DFT results

formula; case; theory; minimum Rh-Rh bond length between adsorbate and surface [Å]; minimum adsorbate–surface N–Rh distance [Å]; longest C–N bond in the adsorbed species [Å]; d_C–C of the adsorbed species [Å]; d(Rh–N) in the adsorbate [Å]
Rh(Me-amd) adsorbed on Rh(111); Me-amd: N,N'-dimethylacetamidinate; rev-vdW-DF2; 2.42; 2.06; 1.48; 1.51; 2.09